Computed values

- Mn-Pt-Ni compound Mn2PtNi5 (space group P4/mmm), neutral Pt vacancy, 32-atom cell: r2SCAN+rVV10 (remark: doubtful) electronic DOS in a window of about ±0.4 eV centered on the Fermi energy 0.663 states/eV per atom, spin polarization near E_F -31.82 %
- 6R-calcium disilicide (space group R-3m), neutral Si vacancy (site 2 of 2), 24-atom cell: MS2 electronic DOS in a window of about ±0.4 eV centered on the Fermi energy 0.220 states/eV per atom
- Zn-In compound ZnIn2 (space group I4/mcm), Cd on the Zn site, 25% Cd: revPBE electronic DOS in a window of about ±0.4 eV centered on the Fermi energy 0.437 states/eV per atom
- C15 ZrMo2: revTPSS electronic DOS in a window of about ±0.4 eV centered on the Fermi energy 0.616 states/eV per atom
- TiTaSiGe (space group Pmm2), Al on the Ge site, 25% Al: GGA-PBE electronic DOS in a window of about ±0.4 eV centered on the Fermi energy 0.509 states/eV per atom
- ordered InAs0.2Sb0.8 (space group R3m): rSCAN electronic DOS in a window of about ±0.4 eV centered on the Fermi energy 0.041 states/eV per atom
- ZrSiO (space group P4/nmm), neutral Zr vacancy, 24-atom cell: LAK electronic DOS in a window of about ±0.4 eV centered on the Fermi energy 0.157 states/eV per atom
- YHf (space group C2/m): SCAN electronic DOS in a window of about ±0.4 eV centered on the Fermi energy 1.110 states/eV per atom